First-principles data

Within LDA, a sheet of monoclinic Ga₂Se₅ (No. 12) (number of layers: 1) is found to have a heat of formation of -0.33 eV atom⁻¹. A C-on-N substitution in cubic Ca₈PN₄ (No. 216) (x_C = 6.25%) was studied in r2SCAN+rVV10 (remark: doubtful: the average over energy may be far from the value at the Fermi level itself, and can even change the other way), where its DOS near E_F (about ±0.4 eV) equals 0.245 states/eV per atom.